Calculations on cubic intermetallic CaCu4In [No. 216] with AM05 yield a calculated band gap of 0.0 eV.
With DFT (r2SCAN), we obtain for rhombohedral GeSn3S7Se [No. 160] an energy of formation of -0.4 eV per atom.
Calculations on rhombohedral In6GaN7 (indium gallium nitride) [No. 146] (-2.4% uniaxial strain along [1-100]) with PET-OMat-S (machine-learned potential) yield an energy relative to the unstrained cell of 4.700 meV/atom and a uniaxial stress, positive in tension of -4.027 GPa.
Calculations on Sn3P4 [P-43m] (-0.8% biaxial strain in the (111) plane) with DD-RSH-CAM yield a calculated band gap of 1.3 eV.
With DFT (PBEsol), we obtain for trigonal MgZn5Se2Te4 [No. 156] (+1.2% biaxial strain in the (0001) plane) a volume of 27 Å³ per atom.
With DFT (LDA), we obtain for MnGa2SbO8 [Cmmm] a density of states within about 0.4 eV of the Fermi level of 0.268 states/eV per atom, a spin polarisation near the Fermi level of 64.25 % and a largest spin moment on one atom of 2.046 μB.
Calculations on monoclinic InAl2BP4 [No. 8] with LAK yield a hole mass (harmonic mean over directions) of 0.430 m_e.
Calculations on MgAg2SiTe4 [I-42m] (-0.5% uniaxial strain along [110]) with DFT (PBEsol) yield a mean electron mass of 0.09 electron masses.
Calculations on GeCl3F3Si [C2/m] (at 4 GPa) with rVV10 yield a mean electron mass of 0.74 electron masses.
Calculations on Zn3STe2 [P3m1] (+0.5% uniaxial strain along [1-100]) with hybrid DFT (HSE06) yield a volume of 26 Å³ per atom.
With DFT (r2SCAN), we obtain for tetragonal Ti2Ir4Ni2B (titanium iridium nickel boride) [No. 139] a lowest optical phonon at the zone centre (negative if imaginary) of 74.56 cm⁻¹.
With CHGNet 0.3.0 (machine-learned potential), we obtain for trigonal BaRhO6I [No. 149] (at 10 GPa) a volume of 14 Å³ per atom.
Calculations on trigonal Hf2O (hafnium oxide) [No. 164] with SevenNet-l3i5 (machine-learned potential) yield an energy of formation of -1.7 eV per atom.
With PET-MAD-S 1.6 (machine-learned potential), we obtain for monoclinic intermetallic TaNb2Mo3 [No. 10] a lowest optical phonon at the zone centre (negative if imaginary) of 95.58 cm⁻¹.
Calculations on cubic La3CdO (lanthanum cadmium oxide) [No. 221] with MACE-MPA-0 (machine-learned potential) yield a longitudinal speed of sound in a polycrystal of 3.750 km/s, a transverse speed of sound in a polycrystal of 2.025 km/s and an elastic Debye temperature of 227.7 K.
With rev-vdW-DF2, we obtain for monoclinic Te2O2SeS [No. 6] (-2% biaxial strain in the (001) plane) (remark: doubtful: it relaxed to a cell whose proportions differ from the given one's by over 8%) a hole mass (harmonic mean over directions) of 0.609 m_e, a median energy of the optical transitions of 3.381 eV, an energy relative to the unstrained cell of 4.577 meV/atom and a mean in-plane stress, positive in tension of -1.885 GPa.
With PET-OMat-S (machine-learned potential), we obtain for LaAsSb [P4/nmm] an energy of formation of -0.9 eV per atom.
With DFT (PBEsol), we obtain for Ti2GaC MAX phase [P63/mmc] a volume of 13 Å³ per atom.
Calculations on tetragonal intermetallic Ta2Cr [No. 139] with MS-PBEl yield a volume of 16 Å³ per atom.
With DD-RSH-CAM, we obtain for monoclinic tetracyanoethylene [No. 14] (+0.8% biaxial strain in the (010) plane) a calculated smallest direct gap of 4.569 eV.
Calculations on triclinic Ag2Zn2AlGaSe6 [No. 1] (-4.5% uniaxial strain along [010]) with r²SCAN+D3(BJ) yield a calculated smallest direct gap of 0.931 eV.
With DFT (PBEsol), we obtain for La2Mo2C3 [C2/m] a volume of 17 Å³ per atom.
With hybrid DFT (HSE06), we obtain for cubic intermetallic Ta5Ti3 [No. 229] (on the lattice of Ta5W3) a calculated band gap of 0.0 eV.
With DFT (PBEsol), we obtain for hexagonal intermetallic Ni7Pt2 [No. 189] a density of states within about 0.2 eV of the Fermi level of 1.781 states/eV per atom, a spin polarisation near the Fermi level of -73.85 %, a shear modulus (Hill average) of 46.57 GPa, a Young's modulus (Hill average) of 130.9 GPa, an elastic constant C11 of 319.1 GPa and an elastic constant C12 of 231.4 GPa.